DFT results

Task: estimate the HSE06 result for a missing C atom near the SiO₂/4H-SiC(11-20) interface (0.7 Å into the 4H-SiC from interface 1, at a site bonded to 4 Si) (remark: one site in one model; includes a wider rearrangement of the stack; not converged with the cell's size; this method missed its lab check).
Answer: transition level above valence band of 4H-SiC (+2/+1) 1.18 eV, transition level below conduction band of 4H-SiC (+2/+1) 1.96 eV, transition level above valence band of amorphous SiO2 (+2/+1) 3.58 eV and transition level below conduction band of amorphous SiO2 (+2/+1) 3.89 eV